Calculated properties

- NiSnO3 in R3c, rhombohedral: r2SCAN+U max. atomic moment 1.68 μB, saturation magnetization 0.00 T, energy gain of the FM state over the most stable alternative spin configuration -17 meV per magnetic atom
- Fe4Co in I4/mmm, tetragonal: OFR2 max. atomic moment 2.70 μB, saturation magnetization 2.43 T, Fermi-level spin polarization magnitude 46 %, energy gain of the FM state over the most stable alternative spin configuration 97 meV per magnetic atom
- Cs12CrIr3F28 in Immm, orthorhombic: DFT-r2SCAN (remark: the magnetic order is undecided) max. atomic moment 1.74 μB, saturation magnetization 0.01 T, energy gain of the FM state over the most stable alternative spin configuration 0.0 meV per magnetic atom
- Sr7W16SbO48 in P1, triclinic: DFT-HSE06 (remark: the magnetic order is undecided) max. atomic moment 0.39 μB, saturation magnetization 0.01 T
- Ca2PtIrO6 in C2/m, monoclinic: DFT-r2SCAN max. atomic moment 0.45 μB, saturation magnetization 0.00 T, energy gain of the FM state over the most stable alternative spin configuration -14 meV per magnetic atom
- EuZnSn3 in I4mm, tetragonal: r2SCAN+rVV10 max. atomic moment 6.96 μB, saturation magnetization 0.00 T, Fermi-level spin polarization magnitude 0.00 %, energy gain of the FM state over the most stable alternative spin configuration -6.2 meV per magnetic atom
- Pb15Zr16OsO48 in P1, triclinic: DFT-r2SCAN (remark: the magnetic order is undecided) max. atomic moment 0.99 μB, saturation magnetization 0.02 T, energy gain of the FM state over the most stable alternative spin configuration 0.0 meV per magnetic atom
- CaBi16Ni7O48 in C2/m, monoclinic: r2SCAN+U (remark: the magnetic order is undecided) max. atomic moment 1.69 μB, saturation magnetization 0.03 T, Fermi-level spin polarization magnitude 74 %, energy gain of the FM state over the most stable alternative spin configuration -10 meV per magnetic atom
- CrUO4 in Pbcn, orthorhombic: r2SCAN+U max. atomic moment 2.39 μB, saturation magnetization 0.63 T, energy gain of the FM state over the most stable alternative spin configuration 4 meV per magnetic atom
- GdAl3 in Pm-3m, cubic: DFT-r2SCAN max. atomic moment 7.19 μB, saturation magnetization 0.00 T, Fermi-level spin polarization magnitude 0.00 %, energy gain of the FM state over the most stable alternative spin configuration -50 meV per magnetic atom
- HoCrO3 in Pnma, orthorhombic: r2SCANh (remark: 4f moments left out) max. atomic moment 2.38 μB, saturation magnetization 0.00 T, energy gain of the FM state over the most stable alternative spin configuration -28 meV per magnetic atom; vs observed: ordered moment 7.75 μB (for Ho, canted structure, neutron diffraction)
- V2Rh5Si in P4/mmm: DFT-r2SCAN (remark: the magnetic order is undecided) max. atomic moment 0.38 μB, saturation magnetization 0.05 T, Fermi-level spin polarization magnitude 8 %, energy gain of the FM state over the most stable alternative spin configuration 1 meV per magnetic atom
- beta-NiZn in Pm-3m, cubic: DFT-r2SCAN (remark: the magnetic order is undecided) max. atomic moment 0.21 μB, saturation magnetization 0.10 T, Fermi-level spin polarization magnitude 11 %, energy gain of the FM state over the most stable alternative spin configuration 4 meV per magnetic atom
- Sr15Cu8CdO24 in C2, monoclinic: DFT-HSE06 (remark: the magnetic order is undecided) max. atomic moment 0.64 μB, saturation magnetization 0.00 T, energy gain of the FM state over the most stable alternative spin configuration -128 meV per magnetic atom
- Mg23Zn8ReTe32 in P-42m: r2SCAN+rVV10 max. atomic moment 3.07 μB, saturation magnetization 0.00 T, energy gain of the FM state over the most stable alternative spin configuration -1 meV per magnetic atom
- Sr2RuNbO6 in P2_1/c, monoclinic: DFT-r2SCAN max. atomic moment 0.62 μB, saturation magnetization 0.09 T, energy gain of the FM state over the most stable alternative spin configuration 21 meV per magnetic atom